Simulation summary

Within LDA, Sr2HfPbO6 (I4/m) is found to have an electron band mass of 0.40 mₑ.